Computed values

## hexagonal CuZn5 (space group P-62m)
r2SCAN results
average QTAIM charge of Cu: -0.21 e
average QTAIM charge of Zn: 0.04 e